monoclinic ZrO2 (P2_1/c), niobium-fluorine pair (Nb(Zr)–F(i)), charge -1, spin 1/2, about C1 symmetry, nucleus: Nb with 7 O at 1.97 to 2.39 Å, part of the defect and with the most spin | HSE06 (remark: not checked against measurements; the sign means little, as η is near 1) | C_Q(⁹³Nb): -74.2 MHz | quadrupolar asymmetry parameter η_Q: 0.97